[r2SCAN+rVV10] Ca-doped monoclinic HfO₂ (P21/c) with Ca on 3.12% of cation sites and charge-compensating vacancies on 1.56% of O sites, film constrained in plane to the (001) net of the polar phase, biaxially strained by -1%, own lowest-energy orientation, alloy modeled by one Hf₃₁CaO₆₃ SQS (remark: not checked against measurements): theoretical energy band gap (counting any defect levels) = 4.28 eV
[optB88-vdW on rev-vdW-DF2 geometries] bare W(110), ordered monolayer of the thiol C11H22S (R-SH → RS* + ½ H2, R = undec-10-enyl), 4.72 molecules per nm², 1 per cell (remark: not checked against measurements; noisy by about 0.05 eV): bare-substrate work function = 5.07 eV
[optB88-vdW//rev-vdW-DF2] HI* + O* → OH* + I* on an Al-terminated Al₃Ti(110) slab (remark: not checked against measurements): ΔE of reaction with adsorbates at infinite separation = -0.64 eV
[DFT-PBEsol] tetragonal-phase MoSi₂(110) / TiN(111) (N-terminated) coincidence interface containing interstitial H, areal solute density 1/0.71 nm⁻², commensurate 4:9 surface cells, θ = 0.1°, ε(TiN) = 0.9%, 0.6% (remark: the same calculation in r2SCAN missed its lab check; an idealized interface, with no sites tried inside the TiN; the fracture surfaces are metastable): Δ(2γ_int) per solute atom in the Rice-Wang model, solute on the MoSi₂ fracture surface (negative = embrittling) = -0.77 eV
[DFT-r2SCAN] an SnS-type monolayer of GeSe, at +4% strain along the zigzag axis with the other axis held, relaxed from a polar start (remark: not checked against measurements): 2D membrane stress in the armchair (AC) direction (+ tensile, − compressive) = 0.62 N/m, zigzag 2D stress σ_zig (positive = tensile) = 1.55 N/m
[LAK on r2SCAN geometries] low-density a-InGaZnO₄ (ρ = 4.75 g/cm³), Zn atom (bonded to 4 O; 3.26 Å from the defect) at an O vacancy (charge 0; the missing O was bonded to 1 In and 2 Ga; nearest metals Ga at 1.5 Å, In at 1.9 Å, Ga at 2.7 Å, Zn at 3.2 Å and Zn at 3.3 Å) (remark: such values missed their lab check; a learned potential made the glass): QCC C_Q for Zn-67 = 22.5 MHz
[r2SCAN on r2SCAN+rVV10 geometries] α-cristobalite SiO2(101) with 4.9 single silanols per nm², O atom (in Cl3H2HfO3Sn; bonded to H, Sn and Hf) of the adsorbed product of the step Sn-O-H* + HfCl4 → Sn-O-HfCl3* + HCl (earlier: SnCl4 binds at O-H and loses Cl as HCl, then H2O replaces the grafted group's Cl with OH, releasing HCl (three times)), coverage 0.61 per nm² (remark: the product may have lower forms): Bader charge on O in the ground state = -1.32 e, atoms-in-molecules (AIM) charge on O with the core vacancy present and its charge counted = -0.96 e, Bader electrons gained by the adsorbate upon core-hole creation (overestimates the charge transfer) = 0.13
[binary-encounter-Bethe (BEB) theory on Hartree-Fock orbitals with an ωB97M-V threshold] gaseous TaMeCl, name: chloro(methyl)tantalum (remark: not checked against measurements; Hartree-Fock's electronic state may differ from DFT's; a ground state's spin is unsure): electron-impact TICS at 8 eV = 0.0924 Å², electron-impact TICS at 10 eV = 0.553 Å², electron-impact TICS at 12 eV = 1.24 Å², electron-impact TICS at 15 eV = 2.79 Å², electron-impact TICS at 20 eV = 5.69 Å², electron-impact TICS at 30 eV = 9.10 Å²
[r2SCAN+rVV10 + transition-state theory with a kT/h prefactor] a Ga dangling bond (backed by two As and one O) near the interface of Al2O3 on Ga-terminated GaAs(001), 0.5 Å into the GaAs from interface 2, the lower cation-terminated (001) face of GaAs against Al2O3, total charge 0, reaction: Ga• + H2O → Ga-OH + H (remark: one path at one site in one model; the released atom ends up bonded, not free; the products have a lower arrangement; not checked against measurements): log10 kr (s⁻¹, ZPE-corrected, T = 125 °C) = 7.5, log10 kr (s⁻¹, ZPE-corrected, T = 400 °C) = 9.9
[collision theory for hard spheres 5 Å across] bimolecular gas-phase abstraction step Cl + SiH₃N(CH₃)₂ → SiH₃N(CH₂)(CH₃) + HCl (remark: not checked against measurements; no saddle was found, and the real rate may be far lower): upper-bound log₁₀[k∞(100 °C)/(cm³ molec⁻¹ s⁻¹)] = -9.3, upper-bound log₁₀[k∞(200 °C)/(cm³ molec⁻¹ s⁻¹)] = -9.3, upper-bound log₁₀[k∞(300 °C)/(cm³ molec⁻¹ s⁻¹)] = -9.3, upper-bound log₁₀[k∞(400 °C)/(cm³ molec⁻¹ s⁻¹)] = -9.2
[r2SCAN+rVV10] Zn-doped monoclinic ZrO₂ (P21/c) with Zn on 3.12% of cation sites and charge-compensating vacancies on 1.56% of O sites, film constrained in plane to the (111) net of the polar phase, biaxially strained by +2%, own lowest-energy orientation, alloy modeled by one Zr₃₁ZnO₆₃ SQS (remark: not checked against measurements): pseudocubic short-axis length = 4.982 Å, intermediate pseudocubic lattice parameter = 5.130 Å, longest pseudocubic lattice parameter = 5.338 Å
[PBEsol on rescaled r2SCAN geometries] cubic nickel monoaluminide (Pm3̄m), freestanding 1.29 nm (100) film, thickness 9 atomic layers, two Al-terminated surfaces, plus an ordered top-side O adlayer, areal density 6.1 at./nm², T = 300 K, I ∥ [011] (remark: not checked against measurements): width-normalized ballistic conductance at ΔEF = -0.2 eV = 13.9 G₀/nm, width-normalized ballistic conductance at ΔEF = -0.1 eV = 14.1 G₀/nm, width-normalized ballistic conductance at ΔEF = +0.1 eV = 14.4 G₀/nm, width-normalized ballistic conductance at ΔEF = +0.2 eV = 14.8 G₀/nm
[ωB97X-D3(BJ)] gaseous SnMe2Br2⁺, doublet, cation of: dibromodimethyltin: vibrational zero-point energy = 2.035 eV
[RPBE on rescaled r2SCAN geometries] RuSi (Pm-3m), free-standing 0.43 nm diameter [111] nanowire, 6 atoms per repeat, as Ru3Si3, 300 K, current along the wire (remark: not checked against measurements): ballistic conductance at E − EF = -0.2 eV = 1.53 G₀, ballistic conductance at E − EF = -0.1 eV = 1.56 G₀, ballistic conductance at E − EF = +0.1 eV = 2.84 G₀, ballistic conductance at E − EF = +0.2 eV = 2.93 G₀
[r2SCAN-D4//ωB97X-D3(BJ)] gas-phase dissociative electron attachment e⁻ + AsH2(OtBu) → AsH(OtBu) + H⁻ (remark: not checked against measurements): thermodynamic energy threshold E_thr at 0 K = 2.11 eV
[r2SCAN+rVV10] polar orthorhombic (Pca21) Hf0.25Zr0.75O2 with Ce on 6.25% of the cation sites, stress-free, one quasi-random Zr23Hf7Ce2O64 cell, single domain, axis 1 the long one and 3 along the polarization as counted from fluorite (remark: not checked against measurements): C44 = 87 GPa, C55 = 87 GPa, C66 = 123 GPa
[HSE06 on r2SCAN+rVV10 geometries] HfO₂ (polar orthorhombic, No. 29) doped with Lu and Nb on 12.5% and 12.5% of the cation sites respectively, zero stress, one Hf₂₄Lu₄Nb₄O₆₄ SQS supercell, coherent switching, oxygen moving across the cation planes, Pbcm pathway (remark: not checked against measurements): transition-state energy for polarization switching, relative to the initial polar state = 174.9 meV per formula unit
[r2SCAN+rVV10] wurtzite AlN with Zn on 16.7% of the cation sites and Ti on 16.7% of the cation sites, (0001) film at -3% biaxial strain, one quasi-random Al32Zn8Ti8N48 cell: mean basal-plane Born effective charge of N (⊥ c) = -2.67 e, mean Born dynamical charge of N along [0001] or [001] (c axis) = -2.80 e
[r2SCAN+rVV10] clean NiSi(010) surface (indexed in Pnma with b as the shortest axis), surface Ni atom (bonded to H and 4 Si; 0.2 Å above the adsorbate-free surface's top heavy atom) beside intact adsorbed SiHMe3, θ = 0.89 nm⁻² (remark: the thin slab distorts; the surface is metastable, as it has a lower form): interatomic distance between bonded Ni and H atoms = 1.63 Å, min. Ni-Si bond distance = 2.25 Å, d_max(Ni–Si) = 2.37 Å
[DFT-r2SCAN] C substituting for Si at the coincidence interface of tetragonal WSi2(110) with Ti-terminated TiN(111), most stable site, one solute atom per 0.71 nm², matched at 4:9 surface cells, rotated by 0.2°, TiN strained by 1.2% and 0.4% (remark: an idealized interface, with no sites tried inside the TiN): minimum C-Si distance from the solute = 1.88 Å, minimum C-Ti distance from the solute = 2.18 Å, minimum C-W distance from the solute = 2.39 Å, QTAIM charge of the C solute = -1.99 e, C solute Voronoi volume = 12.4 Å^3
[r2SCAN+rVV10 on rescaled rev-vdW-DF2 geometries] Pt_Nb in NbSi₂(101̄2) (Si-terminated, site depth 1.2 Å) (remark: the same calculation in rev-vdW-DF2 missed its lab check on pure metals): substitutional energy of Pt at the Nb site (μ_Pt and μ_Nb from the pure solids) = 0.26 eV, segregation energy E_seg with respect to the same type of site at a depth of 4.1 Å (negative if this site is favoured) = -1.39 eV
[PBEsol ΔSCF on r2SCAN geometries] β-silicon nitride, H–C defect pair (Hᵢ–C(Si)), charge +1, atom: C with 3 N at 1.37 to 1.41 Å, part of the defect (remark: such values missed their lab check; less sure, as charge may have moved towards the hole): C 1s core-level binding energy shift relative to substitutional C on the Si site in charge state 0 = -0.17 eV
[r2SCAN+rVV10] clean (111) facet of Cu, reaction [CH3S]* + HfCl4 → Cl* + [CH3S]HfCl3 at a full inhibitor layer of methanethiol (bound by MeSH → CH3S* + ½ H2; 6.1 per nm²), less one molecule per cell,, 1.48 nm² supercell (remark: not checked against measurements): ΔE_rxn (separated reactants → separated products) = 0.61 eV
[r2SCAN (VASP)] cubic silver (Fm3̄m), Bi_Ag at the (111) intrinsic stacking fault (remark: this method missed its lab check): Δγ per 1% of sites (dilute random solution estimate) = -2.6 mJ/m²